Computed values

* yttrium palladium silicide (YPdSi) (Pmmn, #59): DFT (r2SCAN) real part of the dielectric constant at a wavelength of 633 nm 4.9, imaginary dielectric function ε2(633 nm) 15
* Ta3Nb3Rh2 (Pmm2): DFT (r2SCAN) real part of the dielectric constant at a wavelength of 633 nm -4.1, imaginary dielectric function ε2(633 nm) 38
* barium silver germanide (BaAgGe2) (Cmcm, #63): DFT (r2SCAN) real part of the dielectric constant at a wavelength of 633 nm 2.7, imaginary dielectric function ε2(633 nm) 14
* Sc4SbTe4 (C2/m): r²SCAN+rVV10 real part of the dielectric constant at a wavelength of 633 nm 10, imaginary dielectric function ε2(633 nm) 9.9
* Y-Sc-Ir compound Y4ScIr5 (P4/mmm, #123): DFT (r2SCAN) real part of the dielectric constant at a wavelength of 633 nm -9.5, imaginary dielectric function ε2(633 nm) 10
* La-Y-Al compound La3YAl8 (R3m, #160): DFT (r2SCAN) real part of the dielectric constant at a wavelength of 633 nm -2.2, imaginary dielectric function ε2(633 nm) 25
* scandium ruthenium germanide (Sc2RuGe) (P4/mmm, #123): DFT (r2SCAN) real part of the dielectric constant at a wavelength of 633 nm -2.9, imaginary dielectric function ε2(633 nm) 23
* Mg-Ni-Sn compound Mg2Ni3Sn3 (P63/mcm, #193): DFT (r2SCAN) real part of the dielectric constant at a wavelength of 633 nm -6.4, imaginary dielectric function ε2(633 nm) 27